dissociation of adsorbed CO₂ into adsorbed CO and O on O-precovered Ir(211) (9.1 O atoms per nm²), 1.09 nm² surface supercell by RPBE//rev-vdW-DF2 (remark: the layer has a lower arrangement that the search missed; the layer rearranges into a higher form than its reference, and a lower one may exist; the search may have missed a lower arrangement of the layer; the reactant is unbound in this method, so this means little) => activation barrier from the adsorbed reactant 2.13 eV
breakdown of Mo(C₆H₆)₂ already adsorbed on molybdenum (321) into Mo(C₆H₆)* and C₆H₆* by rev-vdW-DF2 (remark: this method missed its lab check; an adsorbate's ring lies on the surface, and has nearly left its metal; close to its periodic image, so may depend on the cell's size; the barrier may be too low, as DFT didn't follow the whole path; DFT didn't follow the whole path; an earlier saddle may be higher) => activation barrier from the adsorbed reactant 0.12 eV
reaction Zr(CH3)Cp2* → Zr(CH3)(Cp)* + (Cp)* on Al-terminated D023-ZrAl3(110) by optB88-vdW//rev-vdW-DF2 (remark: the same calculation in rev-vdW-DF2 missed its lab check; the barrier may be far too high, as the path may not begin at the reactant's lowest pose) => activation barrier from the adsorbed reactant 0.87 eV
the reaction CH2C* → CHC* + H* on Rh(100) by optB88-vdW//rev-vdW-DF2 (remark: the same calculation in rev-vdW-DF2 missed its lab check) => activation barrier from the adsorbed reactant 0.58 eV
formation of SiH₂CH₃* and H* from SiH₃CH₃* on the Co/Si-terminated CoSi(100) slab with CH₃ preadsorbed at a surface density of 6.8 nm⁻², 1.17 nm² surface supercell by r2SCAN+rVV10//rev-vdW-DF2 (remark: the same calculation in rev-vdW-DF2 missed its lab check on clean surfaces' barriers; the layer rearranges into a higher form than its reference, and a lower one may exist; the slab's lower magnetic state isn't used) => activation barrier from the adsorbed reactant 0.25 eV, reverse activation barrier from the separately adsorbed products 0.60 eV, energy of the transition state less that on the clean surface, both relative to the gas 0.92 eV
SiI₂* → SiI* + I* on Si-terminated NbSi₂(101̄2) with 15.6 Si/nm² preadsorbed, 1.53 nm² surface supercell by RPBE//rev-vdW-DF2 (remark: the surface itself rearranges; the layer rearranges into a lower form than its reference; an adsorbed state may be short-lived; the layer has a lower arrangement that the search missed; the layer is metastable) => activation barrier from the adsorbed reactant 0.07 eV, reverse activation barrier from the separately adsorbed products 0.62 eV
reaction RuCp2* → Ru(cyclo[CCHCHCHCH])(Cp)* + H* on Ru(10-15) precovered with 8.9 O per nm², 1.69 nm² surface supercell by RPBE//rev-vdW-DF2 (remark: the layer rearranges into a higher form than its reference, and a lower one may exist; an adsorbate's ring lies on the surface, and has nearly left its metal; the layer has a lower arrangement that the search missed; the search may have missed a lower arrangement of the layer; the reactant is unbound in this method, so this means little) => activation barrier from the adsorbed reactant 0.90 eV
cyclo[C(CH₂CH₃)CH₂CH₂CH₂CH₂](a) → cyclo[C(CH₂CH₃)CH₂CH₂CH₂CH](a) + H(a) step on a Ni₂Al₃(101̄1) slab with Al termination by RPBE//rev-vdW-DF2 => activation barrier from the adsorbed reactant 1.05 eV
HCl* → Cl* + H* on Al-terminated RuAl(100) with 5.6 Cl/nm² preadsorbed, 1.07 nm² surface supercell by optB88-vdW//rev-vdW-DF2 (remark: the same calculation in rev-vdW-DF2 missed its lab check on clean surfaces' barriers; an adsorbed state may be short-lived; the search may have missed a lower arrangement of the layer) => activation barrier from the adsorbed reactant 0.41 eV
reaction Cu(CH3C(O)CHC(CH2)O)(P(CH3)3)* → Cu(P(CH3)3)* + CH3C(O)CHC(CH2)O* on Al/Cu-terminated η2-CuAl(001) (axes b < c < a) by RPBE//rev-vdW-DF2 (remark: a bond is so stretched that an adsorbate may be little more than its pieces) => activation barrier from the adsorbed reactant 0.00 eV
PF* dissociation to F* and P* on the Pt(111) surface by rev-vdW-DF2 (remark: this method missed its lab check) => activation barrier from the adsorbed reactant 1.34 eV
NiSi(010) surface step CH₃N(CH₃)CH₂C(CH₂)O(ad) → CH₃N(CH₃)CHC(CH₂)O(ad) + H(ad) (Ni/Si-terminated, cell edges b < a < c) by optB88-vdW//rev-vdW-DF2 (remark: the same calculation in rev-vdW-DF2 missed its lab check) => activation barrier from the adsorbed reactant 0.70 eV
the reaction SiHCl3* → SiCl3* + H* on Si-terminated TaSi2(10-12) precovered with 17.7 Ta per nm², 1.53 nm² cell by optB88-vdW//rev-vdW-DF2 (remark: the same calculation in rev-vdW-DF2 missed its lab check on clean surfaces' barriers; an adsorbed state may be short-lived; it may split as it lands; the layer has a lower arrangement that the search missed; the surface itself rearranges; the path may rise further; only an estimate, as no saddle converged) => activation barrier from the adsorbed reactant 0.31 eV
reaction Mo((CH3)3CN)2(N(CH3)2)2* → Mo((CH3)3CN)(N(CH3)2)2* + (CH3)3CN* on Mo/Si-terminated tetragonal MoSi2(110) by optB88-vdW//rev-vdW-DF2 (remark: the same calculation in rev-vdW-DF2 missed its lab check) => activation barrier from the adsorbed reactant 0.55 eV, energy of the transition state relative to the gas-phase reactant -2.73 eV
the reaction Al(CH3CH(CH2)CH3)Cl* → AlCl* + CH3CH(CH2)CH3* on Al-terminated NiAl(100) by rev-vdW-DF2 (remark: this method missed its lab check; the saddle has no imaginary mode on a rigid slab; the barrier may be too low, as DFT didn't follow the whole path) => activation barrier from the adsorbed reactant 0.30 eV
CHOH* dissociating to CH* + OH* on Si/Ti-terminated C54 TiSi₂(131) in the a < b < c axis convention by r2SCAN+rVV10//rev-vdW-DF2 (remark: the same calculation in rev-vdW-DF2 missed its lab check) => activation barrier from the adsorbed reactant 0.25 eV
reaction SiH₂I₂* → SiHI₂* + H* on Si-terminated CoSi₂(111) precovered with 3.4 acac per nm², 1.49 nm² cell, acac: acetylacetonate by rev-vdW-DF2 (remark: this method missed its lab check on clean surfaces' barriers; the surface itself rearranges; the layer rearranges into a lower form than its reference; the layer has a lower arrangement that the search missed; counts from the reactant's rearranged layer; the top may be too high, as its layer is in a higher form than the reactant's) => activation barrier from the adsorbed reactant 1.26 eV
the reaction SiBrI2* → SiBrI* + I* on Sc/Si-terminated ScSi(010) (axes c < a < b) by r2SCAN+rVV10//rev-vdW-DF2 (remark: the same calculation in rev-vdW-DF2 missed its lab check; further bonds break past the saddle) => activation barrier from the adsorbed reactant 0.04 eV
reaction SiF* → F* + Si* on Si-terminated tetragonal WSi2(112) precovered with 12.1 O per nm², 1.24 nm² surface supercell by rev-vdW-DF2 (remark: this method missed its lab check on clean surfaces' barriers; the surface itself rearranges; the layer rearranges into a higher form than its reference, and a lower one may exist; an adsorbed state may be short-lived; may include a further rebuilding of the surface) => activation barrier from the adsorbed reactant 0.51 eV
the reaction C2H6* → 2 CH3* on W(110) by r2SCAN+rVV10//rev-vdW-DF2 (remark: the same calculation in rev-vdW-DF2 missed its lab check; only an estimate, as no saddle converged) => activation barrier from the adsorbed reactant 1.39 eV, energy of the transition state relative to the gas-phase reactant 1.07 eV
reaction Cu(hfac)(vtms)* → Cu(hfac)* + vtms* on Al-terminated θ-CuAl2(001) precovered with 1.6 CH3CH(CH2)CH3 per nm², 1.83 nm² cell, hfac: hexafluoroacetylacetonate, vtms: vinyltrimethylsilane, SiC5H12 by rev-vdW-DF2 (remark: this method missed its lab check on clean surfaces' barriers; the layer has a lower arrangement that the search missed; the barrier may be too high, as the path starts above the reactants' lowest state; the saddle has no imaginary mode on a rigid slab; the layer rearranges into a lower form than its reference) => activation barrier from the adsorbed reactant 1.00 eV, energy of the transition state relative to the gas-phase reactant -2.61 eV